Computed values

[r2SCAN] hexagonal Al4AsPSe3 (P-6m2): density of states within about 0.2 eV of the Fermi energy = 0.120 states/eV per atom
[PBE] rhombohedral CoAl3 (R-3m): ħω_p,c = 5.636 eV, orientationally averaged ρλ figure of merit = 9.555 10⁻¹⁶ Ω m², basal-plane ρλ = 9.184 10⁻¹⁶ Ω m², ρ0λ along c = 10.39 10⁻¹⁶ Ω m²
[PBEsol] α-LiFeO2-type lithium indium oxide, +2.4% (001) biaxial strain: strain perpendicular to the (001) plane = -3.259 %
[PBEsol] sinoite (disilicon dinitride oxide), -2% (010) biaxial strain: strain-induced change in total energy = 9.458 meV per atom, average in-plane normal stress (+ tensile, − compressive) = -6.315 GPa